monoclinic Y2Fe2CSn2(010) (space group C2/m, #12), 8.1 Å thick by HSE06 (remark: doubtful) -> workfunction 4.12 eV
Mn4GeS8 (space group R-3m), neutral Ge interstitial, 26-atom cell by r²SCAN -> near-Fermi-level density of states (DOS, window half-width ≈ 0.4 eV) 0.323 states/eV per atom, spin polarization around the Fermi energy 88.64 %, net μ_spin per cell 30.04 μ_B, largest local spin magnetic moment μ_spin 4.144 μ_B
rhombohedral BiFeO3, beryllium-on-bismuth substitution (Be_Bi), 1/8 substitution by MS0 -> substitution energy E_sub -0.50 eV
orthorhombic HfTi2GeO8(001) (space group Immm, #71), 9.8 Å thick by LDA+U (remark: doubtful: it includes the strain energy of another functional's geometry) -> specific surface energy 1.23 J/m²
cubic PdAl(110) (space group P213, #198), 10.3 Å thick by r²SCAN -> specific surface energy 1.85 J/m²
tetragonal Ba2RhIr3Sn4 (space group P-4m2, #115), neutral vacant barium site (Vac_Ba), 30 atoms/cell by r2SCAN+SOC -> near-Fermi-level density of states (DOS, window half-width ≈ 0.4 eV) 0.568 states/eV per atom
černýite (Cu2CdSnS4) by HSE06 -> calculated E_LUMO − E_HOMO 1.155 eV
LaRhSi3 (space group I4mm), neutral Rh vacancy, 25-atom cell, from the pure elements by PBEsol -> formation enthalpy 3.53 eV
cubic Ti3Ga2O (space group P4132, #213) by PBEsol+DMFT -> largest paramagnetic-state d-shell local moment at long times 0.096 μ_B, maximum equal-time d-shell moment 1.591 μ_B
rhombohedral MgCN2 (space group R-3m, #166) by LDA -> harmonic average of the effective mass of holes over crystal directions 1.142 m_e
cubic WAl12 (space group Im-3, #204), lanthanum-on-tungsten substitution (La_W), 1/4 substitution by MS0 (remark: doubtful: it includes the strain energy of another functional's geometry) -> substitution energy E_sub 3.46 eV
monoclinic Ru2RhCo2Al5 (space group Pm, #6) by WC -> near-Fermi-level density of states (DOS, window half-width ≈ 0.4 eV) 0.521 states/eV per atom
tetragonal SrMgIn3(100) (space group I-4m2, #119), 4.7 Å thick by HSE06 -> calculated band gap Eg 0.00 eV
monoclinic ordered HgS0.6Se0.4(100) (space group C2, #5), 9.5 Å thick by HSE06 -> calculated smallest valence-to-conduction band gap at the same k-point 2.055 eV
tetragonal Sc2Rh5CuB2 (space group P4/mbm, #127), carbon-on-boron substitution (C_B), 1/8 substitution by r2SCAN+D3(BJ)-ATM -> near-Fermi-level density of states (DOS, window half-width ≈ 0.4 eV) 0.458 states/eV per atom
La4CoCl5 (space group C2/m), (010) surface, 8.7 Å film by PBEsol -> ionisation energy 2.36 eV